Computed values

SiHMe3 adsorbed on fluorinated bixbyite In2O3(111), with 3.4 bridging F per nm², coverage 0.56 per nm², intact
functional: r²SCAN+rVV10
remark: at best metastable, as a reacted form is lower in r2SCAN+rVV10
Bader charge on the adsorbate (net, positive for electron loss): 0.10 e
adsorption-induced change in vacuum level, ΔE_vac: -0.54 eV